First-principles data

We ran rev-vdW-DF2 on SiH3Cl on Si-terminated tetragonal WSi2(112) with 14.5 preadsorbed Si atoms/nm² (1.24 nm² cell) (remark: the surface itself rearranges; the layer rearranges into a lower form than its reference; an adsorbed state may be short-lived; the search may have missed a lower arrangement of the layer) and found that its Si–H bond distance in the adsorbate is 1.49 angstrom and its Si–Cl bond distance in the adsorbate is 2.08 angstrom.
When SiH4 on the Si-terminated (10-12) surface of NbSi2 precovered with 16.3 F/nm² (1.53 nm² cell) is calculated with rev-vdW-DF2 (remark: the surface itself rearranges; it may split as it lands; the layer has a lower arrangement that the search missed; may include a further rebuilding of the surface), the Si–H bond distance in the adsorbate is 1.49 angstrom.